Calculated properties

Compound & Symmetry & System & Functional & Remark & Result & experimental value \\
\hline
orthorhombic NbW$_{3}$C$_{4}$ & Imm2, no. 44 & -1.5% isotropic strain within the (100) plane & MACE-MPA-0 (machine-learned potential) & - & strain energy per atom 12.65 meV per atom; ⟨σ$_{∥}$⟩ (tension positive) -12.91 GPa & - \\
orthorhombic Cs$_{2}$HgS$_{2}$ & Pbam, no. 55 & +1.2% isotropic strain within the (010) plane & MACE-MPA-0 (machine-learned potential) & - & strain energy per atom 0.727 meV per atom; ⟨σ$_{∥}$⟩ (tension positive) 0.247 GPa & - \\
trigonal ordered Cd$_{0.5}$Hg$_{0.5}$CaS$_{2}$ & P3m1, no. 156 & - & DFT (PBE) & - & Debye temperature from elastic constants 170.1 K & - \\
AuIn & Pm-3m & - & PBE+D3(BJ) & - & heat of formation -0.08 eV/atom & AuIn (phase not stated): formation enthalpy -10.8 kcal/mol (298.15 K) \\
ordered W$_{0.5}$Mo$_{0.5}$Te$_{2}$ & - & two-dimensional crystal & DFT (PBEsol) & - & calculated direct band gap 1.075 eV & - \\
tetragonal ordered Ge$_{0.5}$Sn$_{0.5}$S$_{0.5}$Te$_{0.5}$ & P4/mmm, no. 123 & - & vdW-DF-C09 & - & volume per atom 26.3 A^3/atom & - \\
orthorhombic perovskite yttrium orthoscandate & - & - & DFT (PBEsol) & doubtful: it includes the strain energy of another functional's geometry & total energy with respect to the P3m1 structure -87.81 meV per atom & - \\
rhombohedral Ag$_{2}$SnWO$_{6}$ & R$\bar{3}$, no. 148 & - & LAK & doubtful & m$_{e}$* 0.84 m_0 & - \\